NbMoSSe3 (No. 156) was studied in rev-vdW-DF2, where its formation enthalpy equals -0.8 eV/atom.
Within r²SCAN+rVV10, NbPtSe4 (P2/m) is found to have a density of 7.387 g/cm³, a mean nearest-neighbour (NN) spacing of 2.546 Å, a unit-cell parameter a of 5.941 Å, a unit cell dimension b of 3.643 Å, a c-axis lattice parameter of 6.271 Å and a lattice angle β of the conventional cell of 90.53 deg.
Within PET-OMat-S (machine-learned potential), ordered Zn0.75Hg0.25Se0.25Te0.75 (No. 160) is found to have a bulk elastic modulus of 41 GPa.
CdPbO2 (No. 99) (at a pressure of 4.5 GPa) was studied in GGA-PBE (remark: doubtful), where its electron effective mass m* equals 0.58 m0.